Simulation summary

In experiments on SiO2 (amorphous, fused silica), the band gap is 9.0 eV (298 K). At the PBE+D3 level, SiO2 in P6222 shows a theoretical band gap of 5.41 eV. According to PBEsol, thortveitite-type In2Si2O7 (biaxially strained by +1% in the (001) plane) has an energy relative to the unstrained cell of 1.435 meV/atom and a mean in-plane stress, positive in tension of 2.020 GPa. At the LDA level, AlNa3P2 in C2/c shows an electron effective mass of 0.20 m_e. At the TPSS level, Ti2LaKO6 in P4/mmm (shear strain of +1.2% between the [100] and [001] directions) (remark: doubtful) shows a hole mass (harmonic mean over directions) of 1.365 m_e. According to PBE, Sn4Cu5Ni3Ca3 in P63mc has a lattice constant a of 9.150 Å and a lattice constant c of 7.574 Å. At the PBE+D3(BJ) level, InAuCl4 in C2/m (remark: doubtful) shows a hole mass (harmonic mean over directions) of 3.522 m_e. According to PBEsol, SnSi4Ge5 in R3m (-1.5% biaxial strain in the (0001) plane) has a lattice constant a of 3.931 Å, a lattice constant c of 49.45 Å, a density of 4.474 g/cm³, a mean distance to the nearest neighbour of 2.408 Å, a shortest distance from Sn to its first shell of neighbours of 2.531 Å and a longest distance from Sn to its first shell of neighbours of 2.630 Å. Experiment gives CrAs (Pnma) an ordered moment of 1.7 μB (MnP type, for Cr, double helical order). According to PBE, MnP-type CrAs has a density of states within about 0.2 eV of the Fermi level of 0.476 states/eV per atom, a spin polarisation near the Fermi level of -6.34 % and a largest spin moment on one atom of 2.348 μB. At the PBEsol level, GdB12 in Fm-3m (-1% uniaxial strain along [110]) shows a density of states within about 0.4 eV of the Fermi level of 0.087 states/eV per atom, a spin polarisation near the Fermi level of -17.79 %, a largest spin moment on one atom of 6.714 μB, an energy relative to the unstrained cell of 1.265 meV/atom and a uniaxial stress, positive in tension of -4.946 GPa. According to PBE, MoW2O9 in Cmmm ((001) biaxial strain, ε∥ = +2.25%, ε⊥ = 0) has a mean distance to the nearest neighbour of 1.933 Å, a shortest distance from Mo to its first shell of neighbours of 1.915 Å and a longest distance from Mo to its first shell of neighbours of 1.949 Å. At the r2SCAN level, Ni4Pd3Ge4Si in I4mm shows a volume of 13.7 Å³/atom. At the PBEsol level, BiLiS2 in P4/mmm (biaxially strained by +1.5% in the (001) plane) shows an energy relative to the unstrained cell of 4.576 meV/atom and a mean in-plane stress, positive in tension of 2.217 GPa.